Computed values

tetragonal ScIn<sub>3</sub>S<sub>6</sub> (I4<sub>1</sub>/amd) (wavelength: 580, thickness: 500, diameter: 5, bias: 0, gap: HSE06, bands: semilocal) was studied in a photodiode's simulation (drift-diffusion, with HSE06's gap and AMSET on r²SCAN's bands), where its photodiode 3 dB bandwidth equals 5.29 GHz, its quantum efficiency at a wavelength of 580 nm equals 23 %, its efficiency-bandwidth product equals 1.23 GHz and its saturation current density J<sub>sat</sub> equals 1410.6 A/cm².
Within a photodiode's simulation (drift-diffusion, with HSE06's gap and AMSET on r²SCAN's bands), orthorhombic BaZn<sub>2</sub>O<sub>3</sub> (Cmc2<sub>1</sub>) (wavelength: 193, thickness: 2000, diameter: 80, bias: 5, gap: HSE06, bands: semilocal) is found to have a photodiode 3 dB bandwidth of 4.59 GHz, a quantum efficiency at a wavelength of 193 nm of 100 %, an efficiency-bandwidth product of 4.59 GHz and a saturation current density J<sub>sat</sub> of 384.0 A/cm².
Mg2Cd3TeS4 (Cm) (wavelength: 670, thickness: 2500, diameter: 30, bias: 5, gap: HSE06, bands: semilocal) was studied in a photodiode's simulation (drift-diffusion, with HSE06's gap and AMSET on r²SCAN's bands), where its photodiode 3 dB bandwidth equals 1.33 GHz, its quantum efficiency at a wavelength of 670 nm equals 28 %, its efficiency-bandwidth product equals 0.38 GHz and its saturation current density J<sub>sat</sub> equals 198.9 A/cm².
monoclinic InSb<sub>3</sub>S<sub>6</sub> (P2<sub>1</sub>/m) was studied in a photodiode's simulation (drift-diffusion, with HSE06's gap and carriers and r²SCAN+rVV10's spectrum), where its photodiode 3 dB bandwidth equals 2.07 GHz, its efficiency-bandwidth product equals 1.46 GHz, its saturation current density J<sub>sat</sub> equals 752.1 A/cm² and its quantum efficiency at a wavelength of 980 nm equals 70 %.
Within a photodiode's simulation (drift-diffusion, with HSE06's gap and AMSET on r²SCAN's bands), orthorhombic NaAlP<sub>2</sub>S<sub>6</sub> (Fdd2) is found to have a photodiode 3 dB bandwidth of 3.78 GHz, an efficiency-bandwidth product of 3.78 GHz, a saturation current density J<sub>sat</sub> of 271.3 A/cm² and a quantum efficiency at a wavelength of 213 nm of 100 %.
orthorhombic AgCdAlTe<sub>3</sub> (C222) (wavelength: 355, thickness: 2000, diameter: 50, bias: 3, gap: HSE06, bands: semilocal) was studied in a photodiode's simulation (drift-diffusion, with HSE06's gap and AMSET on r²SCAN's bands), where its photodiode 3 dB bandwidth equals 12.61 GHz, its quantum efficiency at a wavelength of 355 nm equals 100 %, its efficiency-bandwidth product equals 12.61 GHz and its saturation current density J<sub>sat</sub> equals 508.9 A/cm².
TlTeI3 (P21/c) (wavelength: 355, thickness: 2000, diameter: 50, bias: 3, gap: HSE06, bands: semilocal) was studied in a photodiode's simulation (drift-diffusion, with HSE06's gap and AMSET on r²SCAN's bands), where its photodiode 3 dB bandwidth equals 0.24 GHz, its quantum efficiency at a wavelength of 355 nm equals 100 %, its efficiency-bandwidth product equals 0.24 GHz and its saturation current density J<sub>sat</sub> equals 20.0 A/cm².
BaTe3 (P-421m) was studied in a photodiode's simulation (drift-diffusion, with HSE06's gap and carriers and r²SCAN+rVV10's spectrum) (remark: for evenly absorbed light, since the calculation absorbs none), where its photodiode 3 dB bandwidth equals 0.88 GHz and its saturation current density J<sub>sat</sub> equals 272.4 A/cm².
Ruddlesden-Popper Ba2ZrO4 (I4/mmm) was studied in a photodiode's simulation (drift-diffusion, with HSE06's gap and AMSET on r²SCAN's bands), where its photodiode 3 dB bandwidth equals 2.39 GHz, its efficiency-bandwidth product equals 2.39 GHz, its saturation current density J<sub>sat</sub> equals 498.6 A/cm² and its quantum efficiency at a wavelength of 193 nm equals 100 %.
orthorhombic ZnGeN<sub>2</sub> (Pna2<sub>1</sub>) was studied in a photodiode's simulation (drift-diffusion, with HSE06's gap and AMSET on r²SCAN's bands), where its photodiode 3 dB bandwidth equals 20.08 GHz, its efficiency-bandwidth product equals 20.07 GHz, its saturation current density J<sub>sat</sub> equals 1585.7 A/cm² and its quantum efficiency at a wavelength of 355 nm equals 100 %.
orpiment (As<sub>2</sub>S<sub>3</sub>) was studied in a photodiode's simulation (drift-diffusion, with HSE06's gap and AMSET on r²SCAN's bands) (remark: for evenly absorbed light, since the calculation absorbs none), where its photodiode 3 dB bandwidth equals 1.20 GHz and its saturation current density J<sub>sat</sub> equals 234.4 A/cm².
Within a photodiode's simulation (drift-diffusion, with HSE06's gap and AMSET on r²SCAN's bands), orthorhombic Sr<sub>2</sub>Si (Pnma) is found to have a photodiode 3 dB bandwidth of 4.20 GHz, an efficiency-bandwidth product of 4.20 GHz, a saturation current density J<sub>sat</sub> of 482.8 A/cm² and a quantum efficiency at a wavelength of 355 nm of 100 %.
ilmenite MgSnO<sub>3</sub> (wavelength: 213, thickness: 1200, diameter: 40, bias: 3, gap: HSE06, bands: semilocal, electron mobility: 85) was studied in a photodiode's simulation (drift-diffusion from r²SCAN and HSE06, with an input set by hand) (remark: with an input set by hand), where its photodiode 3 dB bandwidth equals 13.46 GHz, its quantum efficiency at a wavelength of 213 nm equals 100 %, its efficiency-bandwidth product equals 13.46 GHz and its saturation current density J<sub>sat</sub> equals 1418.8 A/cm².
Within a photodiode's simulation (drift-diffusion from r²SCAN+rVV10 and HSE06, with an input set by hand), Mg2In2Se5 (P-3m1) (wavelength: 670, thickness: 2000, diameter: 20, bias: 3, gap: HSE06, bands: semilocal, shift: 0.52) (remark: with an input set by hand) is found to have a photodiode 3 dB bandwidth of 0.82 GHz, a quantum efficiency at a wavelength of 670 nm of 25 %, an efficiency-bandwidth product of 0.21 GHz and a saturation current density J<sub>sat</sub> of 144.3 A/cm².
monoclinic LaPO<sub>4</sub> (wavelength: 193, thickness: 1000, diameter: 30, bias: 2, gap: HSE06, bands: hse06) was studied in a photodiode's simulation (drift-diffusion, with HSE06's gap and carriers and r²SCAN's spectrum) (remark: for evenly absorbed light, since the calculation absorbs none), where its photodiode 3 dB bandwidth equals 0.64 GHz and its saturation current density J<sub>sat</sub> equals 494.6 A/cm².
Within a photodiode's simulation (drift-diffusion, with HSE06's gap and AMSET on r²SCAN's bands), SrSiO3 (P-1) (remark: for evenly absorbed light, since the calculation absorbs none) is found to have a photodiode 3 dB bandwidth of 0.07 GHz and a saturation current density J<sub>sat</sub> of 12.5 A/cm².
Within a photodiode's simulation (drift-diffusion, with HSE06's gap and carriers and r²SCAN+rVV10's spectrum), trigonal InGeTe<sub>3</sub> (P-31m) is found to have a photodiode 3 dB bandwidth of 6.67 GHz, an efficiency-bandwidth product of 4.23 GHz, a saturation current density J<sub>sat</sub> of 1438.8 A/cm² and a quantum efficiency at a wavelength of 980 nm of 63 %.
Sm2Ge2O7 (C2/m) was studied in a photodiode's simulation (drift-diffusion, with HSE06's gap and AMSET on r²SCAN's bands), where its photodiode 3 dB bandwidth equals 1.91 GHz, its efficiency-bandwidth product equals 1.91 GHz, its saturation current density J<sub>sat</sub> equals 267.7 A/cm² and its quantum efficiency at a wavelength of 193 nm equals 100 %.
Within a photodiode's simulation (drift-diffusion, with HSE06's gap and AMSET on r²SCAN's bands), defect chalcopyrite CdIn2Te4 (I-4) is found to have a photodiode 3 dB bandwidth of 10.96 GHz, an efficiency-bandwidth product of 10.96 GHz, a saturation current density J<sub>sat</sub> of 911.3 A/cm² and a quantum efficiency at a wavelength of 670 nm of 100 %.
monoclinic Ba<sub>2</sub>ZnO<sub>3</sub> (C2/c) was studied in a photodiode's simulation (drift-diffusion, with HSE06's gap and AMSET on r²SCAN's bands), where its photodiode 3 dB bandwidth equals 3.48 GHz, its efficiency-bandwidth product equals 3.48 GHz, its saturation current density J<sub>sat</sub> equals 449.4 A/cm² and its quantum efficiency at a wavelength of 193 nm equals 100 %.